Calculated properties

harmonic transition-state theory on r2SCAN+rVV10//rev-vdW-DF2 gives RuCl4* → RuCl3* + Cl* on Ru(0001) precovered with 4.9 C2H5/nm² (1.02 nm² cell) (remark: the same calculation in rev-vdW-DF2 missed its lab check on clean surfaces' barriers; the layer has a lower arrangement that the search missed; the barrier may be too high, as the path starts above the reactants' lowest state; the layer rearranges into a higher form than its reference, and a lower one may exist; the search may have missed a lower arrangement of the layer; any barrier to entering the layer is left out; may be too fast, as any rise to the separated fragments isn't counted; may be bound too weakly, as this method favours another spin) a log10 of the reactive sticking coefficient at 300 °C, neglecting site blocking by the layer of 0.0.
GGA-PBEsol predicts that vacancy-compensated P21/c ZrO2 with 12.5 cation% Al and 3.12% of the O sites empty (dopants filling adjacent cation layers in sequence, layer normal along c of the polar phase) (stress-free, Zr28Al4O62 cell) (remark: not checked against measurements; the monoclinic phase is strongly distorted) has a shortest edge length of the pseudo-cubic unit cell of 5.104 angstrom, an intermediate-length cell edge in the pseudocubic setting of 5.134 angstrom and a largest pseudocubic lattice parameter of 5.315 angstrom.
harmonic transition-state theory on RPBE//rev-vdW-DF2 gives CH3OH* dissociation into CH3O* + H* on the Mo(110) surface at an acac coverage of 2.3 nm⁻² (1.75 nm² cell, acac: acetylacetonate) (remark: the layer has a lower arrangement that the search missed; the barrier may be too high, as the path starts above the reactants' lowest state) a log10 kf(200 °C) in s⁻¹ of 9.2, a log10 kf(300 °C) in s⁻¹ of 9.9, a log10 kf(400 °C) in s⁻¹ of 10.5 and a log10 of the reverse rate constant in s⁻¹ at 300 °C, per site at unit coverages of 0.2.
HSE gives V_As near the HfO2/GaAs(001) interface (Ga-terminated GaAs) (1.8 Å into the GaAs from interface 1, the upper cation-terminated (001) face of GaAs against HfO2, at a site bonded to 4 Ga) (remark: one site in one model; this method missed its lab check) an ε(+1/0) − E_VBM, a-HfO2 of 3.05 eV, a trap depth below the conduction band of amorphous HfO2, +1/0 transition of 2.50 eV, a 0/-1 CTL relative to the GaAs VBM of 0.90 eV, an Ec − E(0/-1), GaAs of 0.35 eV, an ε(0/-1) − E_VBM, a-HfO2 of 3.07 eV and a trap depth below the conduction band of amorphous HfO2, 0/-1 transition of 2.49 eV.
r²SCAN predicts that an In atom (bonded to 5 O; to 6 O without the defect; 3.08 Å from the defect) at interstitial H (charge -1; as H on metal; nearest metals Zn at 1.6 Å, Ga at 1.8 Å, In at 2.8 Å, In at 3.1 Å and In at 3.3 Å) in amorphous In-Ga-Zn-O (In:Ga:Zn = 2:1:2) (remark: such values missed their lab check, which had only other elements; a learned potential made the glass; usually not the lowest form at this charge) has a ¹¹⁵In quadrupole coupling C_Q (eQV_zz/h) of 225 MHz and a ηQ of 0.82.
optB86b-vdW on r2SCAN geometries gives Fe diffusion by exchange with a vacancy in zirconium carbide (ZrC) (Fm-3m) (on C's site, paired with a vacancy of C) (remark: not checked against measurements) a vacancy–solute binding energy, positive for attraction of 0.29 eV.
r²SCAN predicts that a free-standing 0.43 nm diameter [111] nanowire of HfN (Fm-3m) (10 atoms per repeat, as Hf5N5, in a competing spin state with moments of up to 0.24 μB that sum to 0.67 μB) (remark: not checked against measurements; magnetic here, unlike the bulk, perhaps spuriously; not relaxed again in its lowest spin state; another spin state competes; a lower magnetic state may have been missed) has a ballistic Landauer conductance normalised to wire cross-sectional area (axial current, 300 K) of 0.000 ×10¹⁵ S/m².
r2SCAN+rVV10//rev-vdW-DF2 gives the elementary step H2O* + F* → HF* + OH* on Pt(111) (remark: not checked against measurements) a ΔrE for separately adsorbed species of 0.15 eV.
r²SCAN gives an isolated 0.75 nm thick (101) slab of copper dialuminide (CuAl2) (I4/mcm) (12 atomic layers, both faces Al-terminated and cut 0.34 Å above the next Cu layer, with 4.3 N atoms/nm² adsorbed in an ordered layer on the top face, 300 K, current along [1-1-1], by projection on atomic spheres) (remark: partly reconstructed from the ideal cut) a proportion of the total ballistic conductance G_bal in atomic plane 6 from the top (a plane of aluminum) of 5.9 %, a proportion of the total ballistic conductance G_bal in atomic plane 7 from the top (a plane of aluminum) of 5.2 %, a proportion of the total ballistic conductance G_bal in atomic plane 8 from the top (a plane of copper) of 13.7 %, a proportion of the total ballistic conductance G_bal in atomic plane 9 from the top (a plane of aluminum) of 5.8 %, a proportion of the total ballistic conductance G_bal in atomic plane 10 from the top (a plane of aluminum) of 5.7 % and a proportion of the total ballistic conductance G_bal in atomic plane 11 from the top (a plane of copper) of 15.8 %.
optB88-vdW//rev-vdW-DF2 predicts that SiH3SiH2 adsorbed on Si-terminated IrSi(011) (axes b < a < c) precovered with 4.4 PF3 per nm² (1.57 nm² cell) (remark: the same calculation in rev-vdW-DF2 missed its lab check on clean surfaces; the surface itself rearranges; a bond is so stretched that an adsorbate may be little more than its pieces; an adsorbate has partly split) has an adsorption energy penalty vs. the clean surface (positive = weaker binding) of 1.48 eV.
PBEsol on rescaled r2SCAN geometries predicts that an isolated 0.95 nm thick (110) slab of AlSc (Pm-3m) (4 atomic layers, 300 K, current along [1-10]) (remark: not checked against measurements) has a ballistic conductance per unit width at E − EF = -0.2 eV of 3.91 G₀/nm, a ballistic conductance per unit width at E − EF = -0.1 eV of 4.51 G₀/nm, a ballistic conductance per unit width at E − EF = +0.1 eV of 5.00 G₀/nm and a ballistic conductance per unit width at E − EF = +0.2 eV of 5.84 G₀/nm.
r²SCAN gives a F atom occupying an O lattice site neighboring a N atom occupying an O lattice site in hafnium silicate (HfSiO4) (I41/amd) (in its lowest form at each charge) (remark: the supercell may bias an open shell's anisotropy; not checked against measurements) a min eig(Pij), elastic dipole tensor, q = +1, EF − E_VBM = 0 (positive for expansion) of -0.3 eV, a middle eigenvalue of the elastic dipole tensor, charge state +1, EF at the valence band maximum (positive for lattice expansion) of 5.6 eV and a largest principal value of the elastic dipole tensor in charge state +1 with the Fermi level at the VBM (positive for lattice expansion) of 10.7 eV.
HSE predicts that La on Hf's site next to Si on Hf's site in HfO2 (Pca21) (charge 0, spin 1/2, about C1 symmetry, nucleus: O with 3 Hf at 2.06 to 2.12 Å, 2.56 Å from the atom with the most spin) (remark: a lower, rearranged state exists; the electron may be partly the host's own) has a ¹⁷O A_iso of -8.47 MHz, an A_dip(¹⁷O) (A∥ = A_iso + 2A_dip) of -8.13 MHz, a ¹⁷O quadrupolar coupling constant CQ of 1.69 MHz, a quadrupolar asymmetry parameter ηQ of 0.50, a Voronoi spin population of the atom of 0.045 electrons and an atomic s spin population ρs (PAW sphere) of 0.001 electrons.
DD-PBE0 on r2SCAN geometries predicts that a single Ni impurity atom in glassy SiOₓ with x = 1.75 (charge +2, Fermi level at mid-gap, mean over cells' lowest sites) (remark: not checked against measurements; the glass is a bond-switching model) has an insertion energy relative to an isolated Ni atom of 0.72 eV.
r2SCAN+rVV10 gives the etch step (*N)3Si(NH2) + HF(g) → (*N)2SiF(NH2) + *NH (HF breaking the Si-N back bond) on β-Si3N4(10-10) with 4.5 NH2 and 4.5 NH per nm² (1.32 nm² cell) (remark: not checked against measurements) a binding energy of the reactant to the surface (negative if bound) of -0.88 eV, a reaction energy from separated reactants to product of -0.60 eV and a ΔE_rxn (separated reactants → product, best site found) of -0.85 eV.
GGA-PBEsol predicts that ZrSi2 (Cmcm) (C49 structure, axes c < a < b, in shear on (010) along [100], other stresses relaxed) has a shear component of the Cauchy stress at an imposed shear strain of 18.5% of 15.8 GPa, a shear component of the Cauchy stress at an imposed shear strain of 19.2% of 15.7 GPa, a shear component of the Cauchy stress at an imposed shear strain of 20.1% of 15.4 GPa and a shear component of the Cauchy stress at an imposed shear strain of 21% of 14.8 GPa.
CCSD(T)//ωB97X-D3(BJ) predicts that cleavage of the Co(NO)(N2)–CO bond in gas-phase Co(CO)(NO)(N2) (remark: not checked against measurements; some of this molecule's thresholds have a large triples correction) has a BDE at 0 K of 1.68 eV.
r2SCAN molecular dynamics predicts that one impact of a neutral 25 eV Xe atom on uncovered Cu(111) substrate (incident along the normal, on a line that passes 0.71 Å from Cu at the top and 1.90 Å from Cu at the top, slab at 0 K, depths below the host's highest atom, negative above it) (remark: one trajectory, not a mean) has an instantaneous penetration depth of the projectile at 60 fs of -1.11 angstrom, an instantaneous penetration depth of the projectile at 100.9 fs of -0.53 angstrom, an instantaneous penetration depth of the projectile at 230.2 fs of -1.05 angstrom, an instantaneous penetration depth of the projectile at 334.4 fs of -2.92 angstrom, an instantaneous penetration depth of the projectile at 391.3 fs of -4.21 angstrom and an instantaneous penetration depth of the projectile at 478.9 fs of -6.14 angstrom.
CCSD(T)//ωB97X-D3(BJ) gives the gas-phase dissociative ionization e⁻ + AlCl(NiPr2) → AlCl + NiPr2⁺ (rearranged) + 2 e⁻ (remark: not checked against measurements) a thermochemical threshold Eth(0 K) of 6.54 eV.
rev-vdW-DF2 predicts that the band of the antisymmetric Si-C stretch of CH3 bonded to Si (mixed with the rock of CH3 bonded to Si; one mode per cell) at the reacting site after the step O-H* + SiMe3(NMe2) → O-SiMe3* + HNMe2 on α-cristobalite SiO2(101) with 2.4 OSiMe3 and 2.4 OH per nm² (1.6 nm² cell) (remark: one of several forms of this termination; the product may have lower forms) has an average interatomic distance in the bonds that stretch of 1.876 angstrom.
ωB97M-V/SMD//B3LYP-D4 with no outer waters predicts that the [Ga(C6H8N3O2)(H2O)3]²⁺ complex in water (octahedral, singlet, ligand bound by 1 amine N, 1 carboxyl O and 1 ring N, protonated at ring N; ligand, in any protonation state: L-histidinate) has a WBI(Ga–O_carboxyl) of 0.45, a Ga–ligand Wiberg bond order (ring N donor) of 0.48, a Wiberg bond index between Ga and the amine N of the ligand of 0.43, a Ga–Ow Wiberg bond index (min) of 0.36 and a largest Ga–water Wiberg bond order of 0.38.
r2SCAN on HSE06 geometries gives a Bi atom occupying a Zn lattice site in zincite (zinc oxide) (charge +2, spin 1/2, about C3v symmetry, nucleus: Zn with 4 O at 1.92 to 2.05 Å, 2.05 Å from the atom with the most spin, mean of 6 alike) (remark: the isotropic part lacks core polarization) an isotropic hyperfine coupling constant of ⁶⁷Zn of -3.23 MHz and an axial component (A∥ − A_iso)/2 of the ⁶⁷Zn hyperfine tensor of 0.41 MHz.
r²SCAN gives an Y atom occupying a Si lattice site in 4H-silicon carbide (P63mc) (on the quasi-cubic site of Si, net spin 1 μB at charge 0 and 0 μB at charge -1) (remark: from an extrapolated curve; such barriers missed their lab check, and real ones can be far lower) a classical activation energy for hole capture at charge -1, from the CC diagram of 0.12 eV.
PBEsol ΔSCF on r2SCAN+rVV10 geometries predicts that an O atom (in C4H10GaO3; bonded to H and O; donating an H bond to O) of the adsorbed product of the step O-GaEt2* + O3 → O-GaEt(CH2CH2-OOOH)* (earlier: GaEt3 binds at O-H and loses Et as C2H6) on hydroxyl-terminated beta-Ga2O3 (010) surface carrying 5.8 OH/nm² at terminal sites and 5.8 OH/nm² at bridging sites (coverage 0.73 per nm²) (remark: its lab check passed, but had no case like this; the product may have lower forms; less sure, as electrons probably drifted into a level that the hole pulls down) has an EB(O 1s) (adsorbate-free surface E_vac = 0, calibrated to one experimental line) of 538.30 eV and a XPS chemical shift of O 1s from the substrate component of 2.53 eV.